Computed values

Compound; Space group; Functional; Magnetic moment per atom [μB/atom]
KAc2CuSe4; I-42d; r2SCAN+rVV10; 0.00
RbInGa2; Imm2; r²SCAN; 0.00
GeS2; Pm; PBE; 0.00
NiFe2SiO6; R3; r2SCAN+U; 0.80